Simulation summary

DD-PBE0 on HSE06 geometries run on monoclinic ZrO2, ruthenium at the zirconium position, charge +2, spin 1, about C1 symmetry, nucleus: O with 1 Ru at 2.03 Å and 3 Zr at 2.23 to 2.40 Å, 2.03 Å from the atom with the most spin (remark: the ground state is unsure) finished: isotropic ¹⁷O hyperfine coupling a = -5.10 MHz, axial ¹⁷O hyperfine coupling b (A∥ = a + 2b) = 5.23 MHz, quadrupole coupling eQVzz/h of ¹⁷O = -5.96 MHz, net spin on the atom (in its Voronoi cell) = 0.083 electrons
HSE06 run on cassiterite (SnO2), cobalt at the tin position, charge -1, spin 2, about D2h symmetry, nucleus: O with 3 Sn at 2.06 to 2.07 Å, 4.65 Å from the atom with the most spin, mean of 2 alike finished: isotropic ¹⁷O hyperfine coupling a = -1.55 MHz, axial ¹⁷O hyperfine coupling b (A∥ = a + 2b) = -0.40 MHz, quadrupole coupling eQVzz/h of ¹⁷O = 6.60 MHz, field-gradient asymmetry η = 0.19, net spin on the atom (in its Voronoi cell) = 0.008 electrons, net s spin on the atom (in its PAW sphere) = 0.001 electrons
PBEsol on HSE06 geometries run on HfO2 (space group Pca21), F on O's site next to Mg on Hf's site, charge 0, spin 1/2, on the O site with 3 Hf at a mean 2.10 Å, about C1 symmetry, nucleus: O with 3 Hf at 2.02 to 2.21 Å, 2.6 Å from the atom with the most spin (remark: this charge is never the stable one; the electron may be partly the host's own) finished: isotropic ¹⁷O hyperfine coupling a = -9.14 MHz, axial ¹⁷O hyperfine coupling b (A∥ = a + 2b) = -16.7 MHz, quadrupole coupling eQVzz/h of ¹⁷O = 1.73 MHz, net spin on the atom (in its Voronoi cell) = 0.105 electrons
r²SCAN on HSE06 geometries run on α-Al2O3, osmium at the aluminum position, charge -2, spin 1/2, about C1 symmetry, nucleus: O with 4 Al at 1.79 to 2.08 Å, 4.34 Å from the atom with the most spin (remark: this charge is never the stable one; in a test radical the isotropic part was over 25% off the all-electron value) finished: isotropic ¹⁷O hyperfine coupling a = -9.77 MHz, axial ¹⁷O hyperfine coupling b (A∥ = a + 2b) = -0.54 MHz
HSE06 run on quartz (SiO2) (space group P3221), arsenic at the silicon position paired with zirconium at the silicon position, charge 0, spin 1/2, about C1 symmetry, nucleus: O with 1 As at 1.72 Å and 1 Zr at 1.98 Å, 1.72 Å from the atom with the most spin (remark: this charge is never the stable one) finished: isotropic ¹⁷O hyperfine coupling a = -5.96 MHz, axial ¹⁷O hyperfine coupling b (A∥ = a + 2b) = -5.40 MHz, quadrupole coupling eQVzz/h of ¹⁷O = -6.42 MHz, field-gradient asymmetry η = 0.15, net spin on the atom (in its Voronoi cell) = 0.026 electrons, net s spin on the atom (in its PAW sphere) = 0.001 electrons
DD-PBE0 on HSE06 geometries run on α-quartz GeO2 (space group P3121), aluminum at the germanium position paired with nitrogen at the oxygen position, charge +1, spin 1/2, about C1 symmetry, nucleus: O with 1 Al at 1.70 Å and 1 Ge at 1.71 Å, 2.56 Å from the atom with the most spin finished: isotropic ¹⁷O hyperfine coupling a = -17.8 MHz, axial ¹⁷O hyperfine coupling b (A∥ = a + 2b) = -2.42 MHz, quadrupole coupling eQVzz/h of ¹⁷O = -5.39 MHz, net spin on the atom (in its Voronoi cell) = 0.015 electrons
DD-PBE0 on HSE06 geometries run on ordered Hf0.5Zr0.5O2 (space group Pc), aluminum at the hafnium position paired with yttrium at the zirconium position, polar orthorhombic phase, Hf and Zr in alternate (001) planes, charge -1, spin 1/2, about C1 symmetry, nucleus: O with 2 Hf at 2.02 to 2.22 Å and 1 Zr at 2.18 Å, 2.59 Å from the atom with the most spin (remark: this charge is never the stable one) finished: isotropic ¹⁷O hyperfine coupling a = -14.4 MHz, axial ¹⁷O hyperfine coupling b (A∥ = a + 2b) = -13.4 MHz, quadrupole coupling eQVzz/h of ¹⁷O = 1.71 MHz, net spin on the atom (in its Voronoi cell) = 0.077 electrons
r²SCAN on HSE06 geometries run on A-type La2O3, silicon at the lanthanum position paired with a native oxygen interstitial, charge 0, spin 1/2, about C1 symmetry, nucleus: O with 1 Si at 1.66 Å and 3 La at 2.63 to 2.79 Å, 4.63 Å from the atom with the most spin (remark: this charge is never the stable one; in a test radical the isotropic part was over 25% off the all-electron value) finished: isotropic ¹⁷O hyperfine coupling a = -3.89 MHz, axial ¹⁷O hyperfine coupling b (A∥ = a + 2b) = -3.93 MHz
r²SCAN on HSE06 geometries run on 3C-GaP, oxygen at the phosphorus position paired with tellurium at the phosphorus position, charge +1, spin 1/2, about C1 symmetry, nucleus: O with 3 Ga at 1.95 to 2.02 Å, part of the defect, 2.93 Å from the atom with the most spin (remark: this charge is never the stable one; in a test radical the isotropic part was over 25% off the all-electron value) finished: isotropic ¹⁷O hyperfine coupling a = -178 MHz, axial ¹⁷O hyperfine coupling b (A∥ = a + 2b) = -6.93 MHz
PBEsol on HSE06 geometries run on rock-salt MgO, titanium at the magnesium position paired with a vacant magnesium site, charge -1, spin 1/2, about Cs symmetry, nucleus: O with 1 Ti at 1.95 Å and 4 Mg at 2.01 to 2.15 Å, 1.95 Å from the atom with the most spin finished: isotropic ¹⁷O hyperfine coupling a = 3.01 MHz, axial ¹⁷O hyperfine coupling b (A∥ = a + 2b) = -0.99 MHz, quadrupole coupling eQVzz/h of ¹⁷O = 1.30 MHz, net spin on the atom (in its Voronoi cell) = -0.001 electrons
HSE06 run on antiferrodistortive SrTiO3, tungsten at the titanium position, charge +1, spin 1/2, about C1 symmetry, nucleus: O with 1 W at 1.94 Å, 1 Ti at 2.03 Å and 2 Sr at 2.73 to 2.77 Å, 1.94 Å from the atom with the most spin (remark: some of the distortion may be the host's own) finished: isotropic ¹⁷O hyperfine coupling a = 1.34 MHz, axial ¹⁷O hyperfine coupling b (A∥ = a + 2b) = -4.90 MHz, quadrupole coupling eQVzz/h of ¹⁷O = -1.69 MHz, field-gradient asymmetry η = 0.40, net spin on the atom (in its Voronoi cell) = 0.040 electrons, net p spin on the atom (in its PAW sphere) = 0.013 electrons
r²SCAN on HSE06 geometries run on rutile (TiO2), osmium at the titanium position, charge +3, spin 1/2, about D2h symmetry, nucleus: O with 3 Ti at 1.85 to 2.00 Å, 4.61 Å from the atom with the most spin, mean of 4 alike (remark: in a test radical the isotropic part was over 25% off the all-electron value) finished: isotropic ¹⁷O hyperfine coupling a = -1.20 MHz, axial ¹⁷O hyperfine coupling b (A∥ = a + 2b) = -0.57 MHz